DFT results

Within r2SCAN meta-GGA, MgGa$_{2}$GeSb$_{4}$ (I$\bar{4}$) is found to have a heat of formation of -0.16 eV/atom. Fe$_{5}$RhO$_{9}$ (P3c1) was studied in r2SCAN meta-GGA, where its shear modulus of elasticity equals 80 GPa and its E-modulus equals 214 GPa. Within HSE06 hybrid DFT, Bi$_{2}$OI$_{4}$ (P$\bar{1}$) is found to have a calculated electronic band gap of 1.66 eV. A (0001)-oriented surface of LaAl$_{2}$Si$_{2}$ (P$\bar{3}$m1) was studied in r2SCAN meta-GGA, where its surface formation energy equals 0.90 J/m^2.